GaSb-I, Ga-site Hf by hybrid DFT (HSE06) => shortest Hf–Ga separation, defect charge 0 2.81 Å, off-center distance of the Hf dopant, charge state 0 2.44 Å, shortest Hf–Ga separation, defect charge -1 2.79 Å, off-center distance of the Hf dopant, charge state -1 2.46 Å